Calculated properties

Compound	Space group	System	Method	Remark	Pair binding energy (negative = bound) [eV]
Hf₄S₅ClSe₂	P3m1, trigonal	far pair	PBE+D3(BJ)	-	0.018
AgCu7PbN3	Cm	far pair	r2SCAN+SOC	doubtful: it includes the strain energy of another functional's geometry	-0.734
Na₈CdSb₃	Cm, monoclinic	middle pair	r²SCAN	doubtful: it includes the strain energy of another functional's geometry	-0.400
CoRu₇Ge₄Si₄	P1, triclinic	far pair	r²SCAN	doubtful: it includes the strain energy of another functional's geometry	-0.053
Mg₈O₇N	P4/mmm, tetragonal	far pair	MACE-MPA-0+D3(BJ) (machine-learned potential)	-	0.603
Y2Sc4In2CN7	Fdd2	far pair	GGA-PBE	-	0.003
In₈RuP₆As₃	Cm, monoclinic	close pair	GGA-PBEsol	doubtful	-0.356
Mo₄S₂AsTe₅	Cm, monoclinic	middle pair	r²SCAN	doubtful: it includes the strain energy of another functional's geometry	0.362
Si₆BiGe₅	P1, triclinic	middle pair	MACE-MPA-0 (machine-learned potential)	-	-0.286
Si₇P	Amm2, orthorhombic	middle pair	r²SCAN	doubtful: it includes the strain energy of another functional's geometry	0.086
Hf12As2S19Se3	P1	close pair	PBE+D3(BJ)	-	-0.952
Ga6Al12P3Si2As13	P31m	middle pair	DFT-LDA	-	-0.138
Hg6S5I	P1	close pair	GGA-PBE	doubtful	-1.478
AlPb₅S₂Se₂Te₂	Cm, monoclinic	close pair	r²SCAN	doubtful	-0.235
Si₈Ge₇S	R3m, rhombohedral	far pair	GGA-PBEsol	doubtful: the reference from which the result counts may be unsound	0.399
Ca₆Cu₃Al₁₉Sn₂	Cmm2, orthorhombic	middle pair	r²SCAN	doubtful: it includes the strain energy of another functional's geometry	0.025
Al8As2PN5	C222	far pair	MACE-MPA-0+D3(BJ) (machine-learned potential)	doubtful: it relaxed to a cell whose proportions differ from the given one's by over 8%	1.406
Si₆ON₇	P1, triclinic	middle pair	r2SCAN+D3(BJ)	doubtful: it includes the strain energy of another functional's geometry	-1.014
Al₂B₁₂CN₁₃	P1, triclinic	middle pair	MACE-MPA-0 (machine-learned potential)	doubtful: it includes the strain energy of another functional's geometry	-0.949
Mg₆Zn₆S₅ClSe₆	P3m1, trigonal	middle pair	r2SCAN+D3(BJ)-ATM	doubtful	-0.047
Sc₈Al₇Au	Fd3̄m, cubic	far pair	GGA-PBE	doubtful	0.094
Sn2Pt2SbS7	Pm	middle pair	GGA-PBE	doubtful: it includes the strain energy of another functional's geometry	-0.253
AlSn₇Te₈	Fmm2, orthorhombic	close pair	DFT-LDA	doubtful	0.210
BC₁₅	-	freestanding sheet, middle pair	MACE-MPA-0 (machine-learned potential)	-	0.016
Y₆Sc₆In₃Si₂N₁₃	P1, triclinic	far pair	GGA-PBEsol	-	-0.833
Li₄Pt₄ZnGa₇	Fd3̄m, cubic	far pair	SevenNet-0 (machine-learned potential)	-	0.035
YTh₃P₇Cl	P1, triclinic	close pair	GGA-PBEsol	-	0.834
As₁₅Te	P1, triclinic	middle pair	PBEsol+D3(BJ)	doubtful: it includes the strain energy of another functional's geometry	-0.093
Na₉Cd₂Ag₁₆	Cmmm, orthorhombic	close pair	PET-MAD-S 1.6 (machine-learned potential)	-	0.041
Sn₂Re₂AsS₇	P3m1, trigonal	close pair	r²SCAN	doubtful: it includes the strain energy of another functional's geometry	0.148
GaGe₈Si₃	P1, triclinic	close pair	PET-OMAD-S (machine-learned potential)	-	0.315
Ga₅AlSiAs₅	R3, rhombohedral	close pair	SevenNet-l3i5 (machine-learned potential)	-	-0.206